DFT results

| crystal | symmetry | case | method | result |
|---|---|---|---|---|
| HfNbTi2Si4 | Pmmm | (100) in-plane biaxial strain of +0.75% | MACE-MPA-0 (machine-learned potential) | elastic strain energy 1.000 meV per atom; mean biaxial stress (tension positive) 1.335 GPa |
| HfTiO4 | P2_1 | +3% uniaxial deformation along [001] | PBEsol | elastic strain energy 6.635 meV per atom; axial stress under uniaxial loading (tensile positive) 7.286 GPa |
| Al3GaO6 | Cm | (010) in-plane biaxial strain of +1.5% | PBE | elastic strain energy 5.342 meV per atom; mean biaxial stress (tension positive) 5.598 GPa |
| Ga4TeSe2S | P3m1 | (0001) in-plane biaxial strain of -3.6% | PET-MAD-S 1.6+D3(BJ) (machine-learned potential) | elastic strain energy 25.58 meV per atom; mean biaxial stress (tension positive) -4.814 GPa |